First-principles data

* SrMgZn₂F₈ (space group Cmmm): DFT (r2SCAN) unit-cell parameter a 6.692 Å, length of lattice vector b 7.031 Å, unit-cell edge length c 6.648 Å, D_calc 4.190 g/cm³, average distance from each atom to its closest neighbor 2.046 Å, distance from zinc to the closest atom in its first coordination shell 1.967 Å
* Au3CuAg2 (space group C2/m): DFT (r2SCAN) unit-cell parameter a 9.108 Å, length of lattice vector b 3.963 Å, unit-cell edge length c 5.768 Å, D_calc 14.62 g/cm³, average distance from each atom to its closest neighbor 2.815 Å, lattice parameter β (conventional cell) 108.2 °
* YSc₂InN₄ (space group Pmmm): DFT (r2SCAN) unit-cell parameter a 3.290 Å, length of lattice vector b 4.695 Å, unit-cell edge length c 6.508 Å, D_calc 5.776 g/cm³, average distance from each atom to its closest neighbor 2.302 Å
* LiVTe2 (space group P63/mmc), +1% biaxial strain in the (0001) plane: hybrid DFT (HSE06) unit-cell parameter a 3.686 Å, unit-cell edge length c 14.51 Å, D_calc 6.093 g/cm³, average distance from each atom to its closest neighbor 2.747 Å, distance from tellurium to the closest atom in its first coordination shell 2.695 Å, first-shell Te bond distance (max.) 2.901 Å